Calculated properties

an unsupported (001) nanosheet comprising 6 cationic layers of m-HfO2 (P21/c) (2×1 cell, bare, doped with 1 Ce for Hf per 53 Å² cell, dopants in the second cation layer) was studied in PBEsol on r2SCAN+rVV10 geometries (remark: not checked against measurements), where its solution energy (taking up fluorite CeO2 and giving off monoclinic HfO2) equals 0.718 eV per Ce and its change on doping in the vacuum-level step (face near the dopants minus far face) equals -0.01 eV.